DFT results

Cr3O4 (space group P-1) / r2SCAN+U / formation energy: -2.15 eV/atom; vs experiment: Cr3O4 (phase not stated): formation enthalpy -1417.5 kJ/mol, or -2.0987 eV/atom (298 K)
Te3Cl2 (space group P21/c) / r2SCAN+D4 / formation energy: -0.37 eV/atom; vs experiment: formation enthalpy -154 kJ/mol (298 K, e.m.f. of galvanic cells)
tetragonal Ba1 Cu1 Sb2 (space group P4/nmm) / DFT-r2SCAN / formation energy: -0.63 eV/atom
trigonal Ba1 Sb2 Sr2 (space group P-3m1) / DFT-r2SCAN / formation energy: -1.28 eV/atom